First-principles data

C<sub>52</sub>H<sub>46</sub>S<sub>4</sub> (#2) was studied in r²SCAN+rVV10, where its enthalpy of formation equals 0.00 eV atom⁻¹. Within TASK, Mn<sub>2</sub>Ir<sub>3</sub>Ge (#194) (remark: not the ground state) is found to have a net magnetization of 1.50 μB/atom.